First-principles data

At the r2SCAN level, tetragonal Ge1 N4 Si1 Zn2 (space group I-42m) (-3% uniaxial deformation along [001]) shows a cell volume per atom of 10.6 Å³/atom.

According to PBEsol, tetragonal Al2 Cu1 Sc1 (space group P4/mmm) has a Debye characteristic temperature from elastic data of 514.3 K.

At the PBEsol level, tetragonal C2 Nb1 V1 (space group I41/amd) (using the TaNbC2 cell parameters) shows a density of states within about 0.2 eV of the Fermi energy of 0.583 states/eV per atom.

According to r2SCAN, tetragonal Au3 Co1 (space group P4/mmm) (remark: not the ground state) has a D_calc of 16.70 g/cm3, a mean nearest-neighbor separation of 2.739 angstrom, a lattice parameter along the a axis of 2.869 angstrom, a lattice parameter c of 7.850 angstrom and a ⟨dNN⟩ (Co site, 12-fold coordination) of 2.754 angstrom.